Simulation summary

Q: What does r2SCAN+rVV10 give for the band of the N-C stretch of CH2 bonded to C and N (mixed with the C-C stretch of CH3 bonded to C; the lower in wavenumber of 2 such; one mode per cell) at the reacting site after the step O-H* + Hf(NEtMe)4 → O-Hf(NEtMe)3* + HNEtMe on α-cristobalite SiO2(101) with 4.9 single silanols per nm² (1.6 nm² cell) (remark: the product may have lower forms)?
A: The ⟨d⟩ of the stretching bonds is 1.479 angstrom, the longitudinal interatomic force constant (Cartesian IFC) of the bond is 16.2 eV/Å² and the participation of the named motion in the band is 41 %.

Q: What does r2SCAN+rVV10 give for the band of the Hf-N stretch of N bonded to two C and Hf (mixed with the rock of CH3 bonded to N; symmetric N-C stretch of CH3 bonded to N; 2 modes per cell) at the reacting site after the step Si-H* + HfCp(NMe2)3 → Si-Hf(C5H5)(NMe2)2* + HNMe2 on hydrogen-terminated silicon (100)-(2×1) with one hydrogen atom at each end of every dimer (1.2 nm² cell) (remark: the product may have lower forms)?
A: The ⟨d⟩ of the stretching bonds is 2.017 angstrom, the longitudinal interatomic force constant (Cartesian IFC) of the bond is 18.5 eV/Å² and the participation of the named motion in the band is 46 %.